Task: estimate the DD-r2SCANH result for C<sub>6</sub>H<sub>2</sub>F<sub>2</sub>N<sub>2</sub>O (P2<sub>1</sub>2<sub>1</sub>2<sub>1</sub>, #19).
Answer: computed smallest direct gap 5.028 eV

Q: What does PBEsol give for Ag<sub>4</sub>In<sub>3</sub> (I4/mmm, #139)?
A: The volume is 19 Å³ per atom.